Computed values

PtHgIn (P3m1, #156), -2.4% biaxial strain in the (0001) plane by PBEsol → DOS near EF (about ±0.2 eV) 0.397 states/eV per atom, average in-plane stress (tensile positive) -3.000 GPa
SnBi₄Te₇ (P-3m1, #164), +1.2% biaxial strain in the (0001) plane by rev-vdW-DF2 → E_strained − E_unstrained 1.842 meV/atom, average in-plane stress (tensile positive) 0.719 GPa
CuPt-ordered InGaSb₂ (R3m, #160), -0.75% biaxial strain in the (0001) plane by PET-OMat-S (machine-learned potential) → average volume per atom 33 Å3/atom
tetragonal Ruddlesden-Popper Sr₃Hf₂O₇ (I4/mmm, #139) by PW91 → calculated electronic band gap 3.6 eV